Be2STe (#122), (001)-plane biaxial strain: +3.6%, cell clamped out of plane by r2SCAN => average nearest-neighbor distance ⟨dNN⟩ 2.270 Å, minimum distance from S to its nearest neighbors 2.198 Å, d_max from S to its first coordination shell 2.198 Å
GaAl3BAs5 (R3m), -2.25% biaxial strain in the (0001) plane, other dimensions held by HSE06 => average nearest-neighbor distance ⟨dNN⟩ 2.306 Å, minimum distance from Ga to its nearest neighbors 2.376 Å, d_max from Ga to its first coordination shell 2.418 Å
Hf2N2Sc (#71), keeping the ScTi2N2 lattice by r2SCAN => average nearest-neighbor distance ⟨dNN⟩ 2.095 Å, ⟨d⟩ from the Hf site to its 4 NNs 2.133 Å
MgSiZr2 (#123), keeping the MgZr2Ga lattice by r2SCAN => average nearest-neighbor distance ⟨dNN⟩ 3.028 Å, ⟨d⟩ from the Si site to its 12 NNs 3.045 Å
GaInPSb (#129), keeping the InGaSbAs lattice by r2SCAN => average nearest-neighbor distance ⟨dNN⟩ 2.701 Å, ⟨d⟩ from the P site to its 10 NNs 3.227 Å
CuMg3S3Se (#8), keeping the Mg3CdS3Se lattice by r2SCAN => average nearest-neighbor distance ⟨dNN⟩ 2.450 Å, ⟨d⟩ from the Cu site to its 4 NNs 2.421 Å
Rb2AgZrOF5 (I4mm), on the lattice of Rb2NaZrOF5 by r2SCAN => average nearest-neighbor distance ⟨dNN⟩ 2.230 Å, ⟨d⟩ from the Ag site to its 6 NNs 2.335 Å
tetragonal LaVO4 (I41/amd), +3% uniaxial strain along [001], other dimensions held by PBEsol => average nearest-neighbor distance ⟨dNN⟩ 1.846 Å, minimum distance from V to its nearest neighbors 1.723 Å, d_max from V to its first coordination shell 1.723 Å
BaCO3 (#40), keeping the SrCO3 lattice by HSE06 => average nearest-neighbor distance ⟨dNN⟩ 1.558 Å, ⟨d⟩ from the Ba site to its 6 NNs 2.669 Å
GaNbO4 (#82), keeping the GaVO4 lattice by PBEsol => average nearest-neighbor distance ⟨dNN⟩ 1.821 Å, ⟨d⟩ from the Nb site to its 4 NNs 1.835 Å
O3SnTi (#166), keeping the ZnTiO3 lattice by r2SCAN => average nearest-neighbor distance ⟨dNN⟩ 1.918 Å, ⟨d⟩ from the Sn site to its 6 NNs 2.404 Å
AsB4PSb2 (#121), (001)-plane biaxial strain: +3%, cell clamped out of plane by r2SCAN => average nearest-neighbor distance ⟨dNN⟩ 2.121 Å, minimum distance from Sb to its nearest neighbors 2.267 Å, d_max from Sb to its first coordination shell 2.267 Å
GaAl2BP4 (R3m), +2.4% biaxial strain in the (0001) plane, other dimensions held by r2SCAN => average nearest-neighbor distance ⟨dNN⟩ 2.246 Å, minimum distance from Al to its nearest neighbors 2.352 Å, d_max from Al to its first coordination shell 2.388 Å
MoSi2V (#10), keeping the TiVSi2 lattice by r2SCAN => average nearest-neighbor distance ⟨dNN⟩ 2.521 Å, ⟨d⟩ from the Mo site to its 12 NNs 2.726 Å
Mn (#166), (0001)-plane biaxial strain: +2%, cell clamped out of plane by r2SCAN => average nearest-neighbor distance ⟨dNN⟩ 2.458 Å, minimum distance from Mn to its nearest neighbors 2.458 Å, d_max from Mn to its first coordination shell 2.506 Å
C6Nb2Si3Ta (#156), keeping the TaTi2Si3C6 lattice by r2SCAN => average nearest-neighbor distance ⟨dNN⟩ 1.936 Å, ⟨d⟩ from the Nb site to its 4 NNs 2.053 Å